We ran PBE0-D3(BJ) on the gas-phase reaction Mo2O2F8 → 2 MoOF4 (remark: not checked against measurements) and found that its dissociation enthalpy at 298 K is 42.2 kJ/mol and its reaction entropy at 298 K and 1 bar is 169 J/(mol K). When the gas-phase reaction [AlH2I]2 → 2 AlH2I is calculated with ωB97M-V//PBE0-D3(BJ) (remark: not checked against measurements), the dissociation enthalpy at 298 K is 118.1 kJ/mol, the Gibbs energy of reaction at 298 K and 1 bar is 68 kJ/mol, the Gibbs energy of reaction at 500 K and 1 bar is 32 kJ/mol and the Gibbs energy of reaction at 700 K and 1 bar is -4 kJ/mol. We ran PBE0-D3(BJ) on the gas-phase reaction [Hf(SMe)4]2 → 2 Hf(SMe)4 (remark: not checked against measurements) and found that its dissociation enthalpy at 298 K is 187.5 kJ/mol and its reaction entropy at 298 K and 1 bar is 244 J/(mol K). We ran r²SCAN-D4//PBE0-D3(BJ) on the gas-phase reaction [AlMe2Cl]2 → 2 AlMe2Cl and found that its dissociation enthalpy at 298 K is 130.6 kJ/mol.